Computed values

DFT (r2SCAN) predicts that Cr₅NiTe₈ (P2/m) has a mean first-shell distance at the Te site of 2.775 angstrom. r2SCAN+D3(BJ) predicts that C₁₂H₈AgN₅Te₃ (C2) has a mean first-shell distance at the Te site of 2.051 angstrom. r2SCAN+D3(BJ) predicts that C10H16N2O3Te4 (C2/c) has a mean first-shell distance at the Te site of 2.067 angstrom.